beta-moly disilicide, interstitial P (P_i)
functional: HSE06
remark: a lower state may be missing; a further charge may be stable; a charge may not be stable; this method missed its lab check
lowest stable charge: -1 e

MgAl2O4 spinel [Fd-3m], Mo on Mg's site
functional: r2SCAN with HSE06 band edges
remark: a charge may not be stable
lowest stable charge: -2 e

sinoite (disilicon dinitride oxide), Ni-on-Si substitution (Ni_Si)
functional: r2SCAN with HSE06 band edges
remark: a charge may not be stable; the carriers may be the host's own; a further charge may be stable; this method missed its lab check
lowest stable charge: -3 e

h-BN [P63/mmc], Ta on B's site
functional: r2SCAN+rVV10 with HSE06 band edges
remark: a charge may not be stable
lowest stable charge: -2 e

2H-WS2 [P63/mmc], Ni on W's site
functional: r2SCAN+rVV10 with HSE06 band edges
remark: a charge may not be stable; a lower state may be missing; this method missed its lab check
lowest stable charge: -2 e

rutile germanium(IV) oxide, interstitial P (P_i)
functional: DD-RSH-CAM
remark: a lower state may be missing; a charge may not be stable; a further charge may be stable; this method missed its lab check
lowest stable charge: -1 e

2H-moly disulfide [#194], interstitial Ta (Ta_i)
functional: r2SCAN+rVV10 with HSE06 band edges
remark: a lower state may be missing; a further charge may be stable
lowest stable charge: 0.00 e

zinc-blende GeSi [#216], interstitial Al (Al_i)
functional: HSE06
remark: a lower state may be missing; a further charge may be stable; this method missed its lab check
lowest stable charge: 0.00 e

orthorhombic GeAsSe [#52], interstitial Ru (Ru_i)
functional: HSE06
remark: a lower state may be missing; a charge may not be stable; a further charge may be stable; this method missed its lab check
lowest stable charge: -3 e

AlSb (aluminium antimonide), S-on-Sb substitution (S_Sb)
functional: DD-RSH-CAM
remark: a charge may not be stable; this method missed its lab check
lowest stable charge: -1 e

monoclinic hafnium(IV) oxide [#14], interstitial Co (Co_i)
functional: r2SCAN with HSE06 band edges
remark: a lower state may be missing; a further charge may be stable
lowest stable charge: -1 e

alpha-GeSe [Pnma], Ta on Ge's site
functional: r2SCAN+rVV10 with HSE06 band edges
remark: a charge may not be stable; a further charge may be stable
lowest stable charge: -2 e